First-principles data

| Crystal | System | Method | Remark | Result |
|---|---|---|---|---|
| Ti substituting for Si at the Σ11 (113)[1-10] symmetric tilt grain boundary in fluorite NiSi2 | most stable site, one solute atom per 0.72 nm² | r²SCAN | - | shortest Ti-Si distance from the solute 2.44 Å; shortest Ti-Ni distance from the solute 2.49 Å; Bader charge of the Ti solute 1.43 e; Voronoi volume of the Ti solute 15.2 Å³ |
| Ti substituting for Co at the Σ5 (310)[001] symmetric tilt grain boundary in fluorite CoSi2 | preferred segregation site, areal solute density 1/0.89 nm⁻² | r²SCAN | a lower, rearranged form isn't counted | shortest Ti-Si distance from the solute 2.51 Å; shortest Ti-Co distance from the solute 2.67 Å; Bader charge of the Ti solute 1.32 e; Voronoi volume of the Ti solute 13.4 Å³ |